Simulation summary

compound	space group	system	theory	N↑ − N↓ in the atom's Voronoi cell [electrons]
diamond cubic Si	Fd-3m	interstitial Ru, charge +1, spin 1/2, about D2d symmetry, nucleus: Si with 4 Si at 2.35 Å, 5.95 Å from the atom with the most spin, mean of 4 alike	r2SCAN on HSE06 geometries	0.007